First-principles data

gaseous Ir(CO)(NH3), name: ammine(carbonyl)iridium | binary-encounter-Bethe (BEB) theory on Hartree-Fock orbitals with an ωB97M-V threshold (remark: not checked against measurements; Hartree-Fock's electronic state may differ from DFT's) | σ_ion (total, electron impact, 50 eV) 12.0 Å² | σ_ion (total, electron impact, 70 eV) 12.6 Å² | σ_ion (total, electron impact, 100 eV) 12.4 Å² | σ_ion (total, electron impact, 200 eV) 10.0 Å² | σ_ion (total, electron impact, 500 eV) 6.03 Å² | σ_ion (total, electron impact, 1000 eV) 3.69 Å²
4H-SiC (space group P63mc), interstitial B, net spin 0 μB at charge +3 and 1 μB at charge +2, in a metastable form at charge +2 | HISS (remark: from an extrapolated curve; such values missed their lab check) | lattice relaxation energy in charge state +2, starting from the relaxed structure of charge state +3 1.65 eV
clean Mo(110) surface, reaction MoO2Cl2 → MoOCl2* + O* at a full inhibitor layer of hexanethiol (bound by HexSH → C6H13* + S* + ½ H2; 2.6 per nm²), 1.54 nm² cell, gas at 10 Pa | transition-state theory on rev-vdW-DF2//r²SCAN+rVV10 (remark: not checked against measurements; from a constrained structure, not a true saddle; other bonds change too; the inhibitors move aside, over an unknown barrier; with estimated vibrations) | log10 of the rate constant of the reverse reaction in s⁻¹ at 400 °C 12.2 | log10(forward TOF / s⁻¹) at 400 °C, without the back reaction 4.2
cubic RuAl (space group Pm-3m, No. 221), Ag diffusion by exchange with a vacancy, on Al's site, paired with a vacancy of Al, rich limits set by the pure elements or spontaneous vacancies, ignoring other compounds | RPBE on r²SCAN geometries (remark: the same calculation in r2SCAN missed its lab check; a structure wasn't relaxed in its final electronic state; a lower, disordered structure isn't counted; an upper bound; the vacancy wasn't relaxed in its final electronic state; diffusion in real samples may be far faster) | E_a for diffusion, equilibrium c_v, Ru-rich 4.92 eV | E_a for diffusion, equilibrium c_v, Al-rich 6.19 eV
the gas-phase dissociation WO2H⁺ → W(O)H⁺ + O | ωB97M-V//ωB97X-D3(BJ) (remark: not checked against measurements) | fragmentation energy at 0 K 6.06 eV
tetragonal W2N (space group I41/amd, No. 141), r2SCAN structure | r²SCAN+SOC + Boltzmann transport with a constant mean free path (remark: the same calculation in r2SCAN missed its lab check; the lattice has imaginary phonons at 295 K in one or more functionals) | ordinary low-field Hall coefficient R_H for B ∥ a at 295 K (negative for electrons) -2.36 ×10⁻¹⁰ m³/C | low-field ordinary Hall coefficient R_H at 295 K for B ∥ c -1.65 ×10⁻¹⁰ m³/C | orientationally averaged weak-field ordinary Hall coefficient at 295 K -2.13 ×10⁻¹⁰ m³/C
second transition state in the aqueous cleavage of the In-N bond of [In(OH)3-NH2]⁻ (a cluster model of InN in an alkali) by H3PO4, 3 further explicit waters, etchant at 1 mol/L, a path on which the metal first binds the new group; at this point: In-N breaks | B3LYP-D4/C-PCM | In(central)–N(leaving) bond length 3.089 angstrom | magnitude of the imaginary wavenumber 121 cm^-1
non-crystalline InGaZnO4, Ga atom (bonded to 4 O; 3.07 Å from the defect) at interstitial H (charge -1; as H on metal; nearest metals Ga at 1.7 Å, Zn at 1.7 Å, Zn at 2.8 Å, Ga at 3.1 Å and Zn at 3.2 Å) | DFT (r2SCAN) (remark: not checked against measurements; a learned potential made the glass; usually not the lowest form at this charge; without the cell's charged background, about 0.2 eV higher per unit of positive charge; with the core hole its sign may differ) | Ga 1s binding energy shift in the initial-state approximation, relative to the Ga mean in the pristine film -0.43 eV | initial-state Ga 1s core-level binding energy shift relative to the same atom in the defect-free structure -0.01 eV
substrate-free ZrO2 film 7 cation layers thick, cut parallel to the (011) plane of the monoclinic P21/c crystal, bare | one-shot HSE06 on r²SCAN+rVV10 orbitals and geometries (remark: not checked against measurements; the k-mesh can miss a band edge) | electron affinity from the bulk band edge for the surface with the higher vacuum level 2.10 eV | E_ea relative to the bulk conduction-band edge (face with the lower vacuum energy) 1.71 eV
SiH2SiH2 adsorbed on Si-terminated C49-TiSi2(021) (axes a < c < b) | optB88-vdW//rev-vdW-DF2 (remark: the same calculation in rev-vdW-DF2 missed its lab check) | formation energy w.r.t. SiH4(g) + H2(g) -1.46 eV
pristine TiN(100) against an amorphous SiO2 surface carrying 4.1 OH groups per nm², initial uptake of MoCl5 after the inhibitor ethanol (100 Pa; a full layer wherever it stays), precursor at 10 Pa | transition-state theory on optB88-vdW//r²SCAN+rVV10 (no better than guessing on published processes) (remark: r2SCAN+rVV10 missed its lab check on sticking probabilities; first steps on ideal surfaces, not a film's selectivity; one patch of a glass that a learned potential made; the limits are for a further step that takes 1 s or no time; the slab has a lower form; this approach missed its lab check on selectivity; uptake on TiN(100) is rough) | lower limit of log10 of the uptake rate on TiN(100) over that on SiO2 at 250 °C -6.5 | upper limit of log10 of the uptake rate on TiN(100) over that on SiO2 at 250 °C 0.0
diamond cubic Si (space group Fd-3m), C on Si's site next to Pt on Si's site, charge -1, spin 1/2, about Cs symmetry, nucleus: Si with 4 Si at 2.35 to 2.37 Å, 3.8 Å from the atom with the most spin, mean of 2 alike | hybrid DFT (HSE06) (remark: the isotropic part lacks core polarization) | isotropic HFCC of ²⁹Si -39.3 MHz | ²⁹Si anisotropic HFCC A_aniso (A∥ = A_iso + 2A_aniso) -3.74 MHz
an adlayer of AlF on Al/Co-terminated CoAl(110), 0.91 nm² cell | rev-vdW-DF2 (remark: the surface itself rearranges) | work function at a coverage of 15.4 per nm² 4.67 eV
GaAs (space group F-43m), interstitial H at the Ga core of the 30° Shockley partial, Burgers vector 1/6⟨112⟩, line along ⟨110⟩, glide plane (111), core structure: glide set, with its core atoms paired along the line, one defect per 16.0 Å of line | DFT (r2SCAN) (remark: this method missed its lab check in Si; includes the potential of a charged line, which depends on the cell) | E_b to the dislocation (q = +1, E_b > 0 attractive) 1.59 eV
reaction Ir(cyclo[C(CHCH3)CHCHCHCH])(cod)* → Ir(cod)* + cyclo[C(CHCH3)CHCHCHCH]* on Si-terminated IrSi(011) (axes b < a < c), cod: 1,5-cyclooctadiene | rev-vdW-DF2 (remark: this method missed its lab check; no saddle was found on the path) | proposed-path barrier height above the adsorbed initial state 0.30 eV
amorphous mixed oxide of indium, gallium and zinc in the atomic proportions 2:1:2, O atom (bonded to 2 In and 1 Zn at 1.90 to 2.22 Å), defect-free, quenched sample 4 | DFT (r2SCAN) (remark: such values missed their lab check; a learned potential made the glass; the sign means little, as η is near 1) | C_Q(¹⁷O) 5.50 MHz | η_Q 0.97
an extra Ru atom in hydrogenated amorphous silicon carbonitride (SiCN:H) with 39% H, charge 0, mean over cells | DFT (r2SCAN) (remark: not checked against measurements; the glass is a bond-switching model; an electronic state is unsure; a saddle is unconfirmed; a lower path may be missing) | barrier to diffuse 10 Å from its lowest-energy site 3.41 eV
molecule of C5H5N in an aqueous environment, singlet; ligand, in any protonation state: pyridine | ωB97M-V/SMD//B3LYP-D4 with no outer waters | IAO partial charge of the most negatively charged donor atom -0.41 e
decomposition of adsorbed CCHCHCO to adsorbed CHCHC and adsorbed CO on the Rh(111) surface | r²SCAN+rVV10//rev-vdW-DF2 (remark: not checked against measurements; the slab's lower magnetic state isn't used) | ΔE_rxn (species adsorbed separately) -0.47 eV
a-HfO2/a-In3GaZn2O8 stack, Zn atom (bonded to 5 O at 1.90 to 2.16 Å; 6.9 Å into the amorphous In3GaZn2O8 from the interface) in a stack | hybrid DFT (HSE06) (remark: one small model of the interface) | q_Zn (IAO, ground state) 1.52 e
substitutional Pb at the Σ5(210)[001] symmetric tilt grain boundary in fcc Al, one Pb atom per 0.18 nm² of boundary, pulled along its normal at 0 K with the lateral lattice held, 32-site bicrystal 4.0 Å across at its narrowest with boundaries 15 Å apart | DFT (r2SCAN) (remark: not checked against measurements) | relative change in theoretical tensile strength from the clean GB -51.6 %
As(Ga)3 dangling-bond defect near the GaAs(110)/HfO2 interface, 1.2 Å into the GaAs from interface 2, the lower (110) face of GaAs against HfO2, total charge +1, reaction: As-H + H in a bond of the channel → bare As + H2 | HISS (remark: one path at one site in one model; the bonds that change differ from those named; the end was held apart, and is no minimum; the H2 is bound to the site; a doubtful saddle; no saddle lies above both ends; the products have a lower arrangement; a lower spin state wasn't relaxed; not checked against measurements) | reverse energy barrier 0.00 eV
OH-functionalized amorphous SiO2 (4.1 groups/nm²), reaction O-H* + SiHCl3 → O-SiCl3* + H2 (first ligand exchange), 1.45 nm² cell | transition-state theory on r²SCAN+rVV10 (remark: this method missed its lab check on barriers; one patch of a glass that a learned potential made) | log10 of the rate constant (s⁻¹) for reaction from the adsorbed state at 300 °C 1.3 | log10 of the rate constant (s⁻¹) for reaction from the adsorbed state at 400 °C 2.8
W(001)/o-Hf0.5Zr0.5O2/W(001) capacitor, model's 5 Hf atoms bonded to six O in the orthorhombic Hf0.5Zr0.5O2 in a stack | PBEsol on r²SCAN geometries (remark: atoms' shifts narrowly missed their lab check; one small model of the interface; the shift's zero is unsure by a few tenths of an eV; the frozen core made Hf's shifts 21% too large in test molecules) | mean initial-state Hf 4f binding-energy shift (relative to the mean line 3 to 5.5 Å from the metal in the orthorhombic Hf0.5Zr0.5O2) -0.19 eV | lowest initial-state Hf 4f binding-energy shift (relative to the mean line 3 to 5.5 Å from the metal in the orthorhombic Hf0.5Zr0.5O2) -0.34 eV | highest initial-state Hf 4f binding-energy shift (relative to the mean line 3 to 5.5 Å from the metal in the orthorhombic Hf0.5Zr0.5O2) -0.10 eV
charge-compensated Gd-doped tetragonal HfO2 (P42/nmc) with Gd on 12.5% of cation sites and vacancies on 3.12% of O sites, clamped to the polar phase's (001) plane at 0% biaxial strain, in its own lowest orientation, one quasi-random Hf28Gd4O62 cell | DFT (r2SCAN) (remark: not checked against measurements; the tetragonal cell is distorted, and is tetragonal only on average) | one third of the trace of the optical dielectric tensor 4.56
amorphous Al2O3 with 7.2 OH per nm², reaction Mo(cht)(CO)3 → Mo(cht)(CO)2* + CO (Mo(cht)(CO)3 = tricarbonyl(cycloheptatriene)molybdenum) at a full inhibitor layer of (dimethylamino)trimethylsilane (bound by SiMe3(NMe2) + H* → SiC3H9* + C2H7N; 2.7 per nm²), less one molecule per cell,, 1.11 nm² cell, gas at 10 Pa | transition-state theory on r²SCAN+rVV10 (remark: not checked against measurements; an unconfirmed saddle; one patch of a glass that a learned potential made; the slab has a lower form; with estimated vibrations) | activation energy of the reaction from the adsorbed state, from the local Arrhenius slope at 250 °C 1.63 eV | log10 of the frequency factor for reaction of the adsorbed molecule in s⁻¹ at 250 °C 13.1 | log10 k_fwd (k_fwd in s⁻¹, adsorbed reactant) at 250 °C -2.6 | log10 of the rate constant of the reverse reaction in s⁻¹ at 250 °C 4.0 | log10 of the reaction probability at 250 °C -13.1
anatase TiO2 with 2 Y for Ti and 1 O vacancy in 8 formula units, lowest arrangement found, stress-free, space group P1, the ideal anatase cell's axes a ≤ b | r²SCAN+rVV10 (remark: not checked against measurements; the anatase cell is probably only metastable; the anatase cell is partly reconstructed) | lattice parameter along the a axis 3.598 angstrom | b lattice parameter 3.773 angstrom | cell parameter along the c axis 10.630 angstrom | V per formula unit 35.92 Å^3 | largest deviation of α, β or γ from 90° 4.2 degrees
(10-14) facet of NiCl2, reaction Ni(NMe2)2* → Ni vacancy + Ni(NMe2)2(g) at a top Ni atom (originally bonded to 5 Cl), 1.44 nm² cell | rev-vdW-DF2//r²SCAN+rVV10 (remark: not checked against measurements; its electronic state is in doubt) | etch product desorption energy 2.62 eV
gas-phase adduct of PtCl2(CO) with H2O preceding oxidative addition to form PtH(OH)Cl2(CO), singlet | ωB97M-V//ωB97X-D3(BJ) (remark: not checked against measurements) | relative enthalpy at 298 K (vs. separated reactants) -138.5 kJ/mol
V_O+H complex in a-InZnO with In:Zn = 1:2, Fermi level at the conduction band minimum, against ½O2 and ½H2 | DFT (r2SCAN) (remark: a learned potential made the glass; not checked against measurements) | standard deviation of the formation energy over sites, charge state +1 0.28 eV
GeH4 adsorbed on fluorinated monoclinic HfO2(001), with 7.6 bridging F per nm², coverage 0.95 per nm², intact | HSE06-D3//r²SCAN+rVV10 (remark: not checked against measurements; one of several forms of this termination; the surface is metastable, as it has a lower form) | ΔE_ads (negative means binding) -0.50 eV
Ge (Fd-3m) with In on 3.12% of the Ge sites (1.4×10²¹ cm⁻³), periodic array of neutral dopants, at the undoped r2SCAN lattice, no spin-orbit coupling, conduction band edge taken at L | TASK on r²SCAN geometries (remark: the same calculation in HSE06 missed its lab check) | upward shift of the absorption onset energy (pristine host, same hole density, uniform neutralising background) 0.988 eV | optical effective mass of the undoped host with the same number of holes in a jellium background 0.299 m0 | unscreened plasma energy of the undoped host at the same hole concentration with a jellium background 2.51 eV